{"compound": "(2 2 1) intermetallic Mg6Pt surface", "space_group": "Cmcm", "method": "r2SCAN", "vacuum work function [eV]": 3.67}
{"compound": "LiCu2Sn", "space_group": "P63/mmc", "system": "(21-30) surface", "method": "PBEsol", "vacuum work function [eV]": 3.86}
{"compound": "(1 1 2) CuAl2-type dichromium boride surface", "system": "NM calculation", "measured": "Cr2B (Fddd): work function = 2.46 eV (extrapolated to 0 K from linear high-temperature dependence)", "method": "r2SCAN", "vacuum work function [eV]": 4.03}
{"compound": "SrAg", "space_group": "P63/mmc", "system": "(0001) surface", "method": "r2SCAN+rVV10", "vacuum work function [eV]": 2.68}
{"compound": "Tb2PdAg", "space_group": "Fm-3m", "system": "(331) surface", "method": "r2SCAN", "vacuum work function [eV]": 3.14}
{"compound": "zirconium molybdenum nitride ZrMoN", "space_group": "P4/nmm", "system": "(0 0 1) face", "method": "r2SCAN+rVV10", "vacuum work function [eV]": 2.88}
{"compound": "iron cobalt silicide Fe2Co3Si", "space_group": "P-3m1", "system": "(01-12) face", "method": "r2SCAN", "vacuum work function [eV]": 4.86}
{"compound": "scandium zirconium germanide Sc2Zr3Ge4", "space_group": "P21/c", "system": "(3 0 -2) face", "method": "PBEsol", "vacuum work function [eV]": 3.76}
{"compound": "gallium aluminum oxide GaAlO2", "space_group": "R-3m", "system": "(0001) face", "method": "r2SCAN+rVV10", "vacuum work function [eV]": 4.25}
{"compound": "Ca2Al3Ge", "space_group": "R-3m", "system": "(10-17) surface", "method": "r2SCAN", "vacuum work function [eV]": 3.26}
{"compound": "TaNb4C5", "space_group": "Immm", "system": "(103) surface", "method": "r2SCAN", "vacuum work function [eV]": 3.68}
{"compound": "(1 0 1) intermetallic TiNbIr2 surface", "space_group": "P4/mmm", "method": "r2SCAN", "vacuum work function [eV]": 4.30}
{"compound": "CaPtCu", "space_group": "Pnma", "system": "(100) surface", "method": "r2SCAN+rVV10", "vacuum work function [eV]": 2.40}
{"compound": "ScC", "space_group": "Pnma", "system": "(001) surface", "method": "r2SCAN", "vacuum work function [eV]": 3.46}
{"compound": "dysprosium platinum arsenide DyPtAs", "space_group": "P63/mmc", "system": "(11-28) face", "method": "r2SCAN", "vacuum work function [eV]": 3.98}
{"compound": "Pd3Ag", "space_group": "I4/mmm", "system": "(116) surface", "method": "r2SCAN", "vacuum work function [eV]": 4.92}